Calculated properties

1. fluorinated (-111) surface of monoclinic ZrO2 with 18.0 F atoms per nm², reaction Zr* + F* + HI(g) → ZrI* + HF(g) at a top Zr atom (originally bonded to already come out onto the surface, 6.4 Å from its site, and has 6 F), rebuilt surface geometry, in-plane cell area 1.33 nm²: rev-vdW-DF2//r²SCAN+rVV10 (remark: not checked against measurements; the surface has many rebuilt forms, and lower ones may exist; the surface is metastable, as it has a lower form) reaction energy of the ligand's uptake 0.40 eV